Computed values

| crystal | case | theory | remark | coating-induced vacuum level shift without band bending [eV] |
|---|---|---|---|---|
| clean rutile TiO2 (110) surface | ordered monolayer of the sulfonic acid C8H18O3S (R-SO3H → RSO3* + H*, R = octyl, H* on a surface anion), areal density 5.23 nm⁻², 2-molecule supercell | BEEF-vdW on rev-vdW-DF2 geometries | this kind of calculation missed its lab check; sensitive to the slab's thickness; such changes were mostly too negative; not every molecule is bonded to the surface; protons moved, so the layer isn't quite the equation's product | -0.86 |
| bare rutile SnO2(110) | ordered monolayer of the phosphonic acid C4H11O3P (R-PO(OH)2 → RPO3H* + H*, R = butyl, H* on a surface anion), 4.66 molecules per nm², 2 per cell | BEEF-vdW on rev-vdW-DF2 geometries | this kind of calculation missed its lab check; sensitive to the slab's thickness; such changes were mostly too negative; not every molecule is bonded to the surface; protons moved, so the layer isn't quite the equation's product | -2.10 |